First-principles data

hydrogen interstitial near the heterointerface of an amorphous HfO2 film on amorphous Al2O3, depth of 0.3 Å in amorphous Al2O3 from interface 2, 1 O neighbor(s) in charge state +1, 2 Hf neighbor(s) in charge state -1 | HSE06 hybrid DFT (remark: one site in one model) | spin-only total magnetic moment of the supercell, charge state 0: 1 Bohr magnetons | nearest-neighbor distance of the H atom, to Hf, charge state 0: 2.176 angstrom | IAO atomic charge of H for the defect in charge state 0: 0.06 e | largest Hirshfeld-projected spin on any one atom, an H atom, charge state 0: 0.31 Bohr magnetons
amorphous In-Ga-Zn oxide (In:Ga:Zn = 1:2:1), O atom (bonded to 2 In and 1 Ga at 1.85 to 2.11 Å), defect-free, quenched sample 1 | HSE06 on r2SCAN geometries (remark: such values missed their lab check; a learned potential made the glass) | nuclear quadrupole coupling constant C_Q of ¹⁷O: -4.43 MHz
gaseous W(OMe), name: methoxotungsten | PBE0-D3(BJ)//ωB97X-D3(BJ) (remark: not checked against measurements) | E(neutral) − E(anion) at the anion's equilibrium geometry: 0.87 eV
monolayer MoS2, with one top S in 16 missing, etch step NF3(g) → F (on 2 Mo) + NF2 (near the surface, with no covalent bond to it) (NF3 breaking its N-F bond), 1.40 nm² cell | r2SCAN+rVV10 (remark: the path was followed in a higher electronic state; charges from the smooth valence density) | sum of the Bader charges of the atoms from the gas phase (products adsorbed): -0.74 e
electron-impact fragmentation of SiFBr2I gas into the cation SiFBrI⁺ and the atomic anion Br⁻ | CCSD(T)//ωB97X-D3(BJ) (remark: not checked against measurements) | Eth (thermochemical, 0 K): 8.27 eV
gas-phase reaction Cu(hfac) → Cu + hfac, hfac: hexafluoroacetylacetonato | a collision-limit estimate on ωB97M(2)//PBE0-D3(BJ) (remark: not checked against measurements) | upper bound on log10(k∞/s⁻¹) at 200 °C: -24.4 | upper bound on log10(k∞/s⁻¹) at 300 °C: -17.0 | upper bound on log10(k∞/s⁻¹) at 400 °C: -11.9
ZrTiTe4 (#10), r2SCAN-relaxed structure, b < c < a | r2SCAN with spin–orbit coupling + Boltzmann transport with a constant relaxation time (remark: the same calculation in r2SCAN missed its lab check on Hall coefficients for a constant mean free path; without dispersion, so weakly bound layers or chains may lie too far apart; so anisotropic that a polycrystal's value can lie far from the mean) | ordinary RH at 295 K (low-field limit, directional average, negative if electron-like): 0.082 ×10⁻¹⁰ m³/C
nitrogen substituting for oxygen in amorphous InGaZnO4 with a low density of 5.53 g/cm³, at an O site originally bonded to Zn at 2.07 Å, In at 2.09 Å, In at 2.15 Å, Zn at 2.17 Å, Fermi level at the conduction band minimum, against ½N2 and ½O2 | HISS (remark: a learned potential made the glass; not checked against measurements, and a related check on crystals missed; a single hole may be bound too weakly; one site in one model) | formation energy at charge 0: 4.60 eV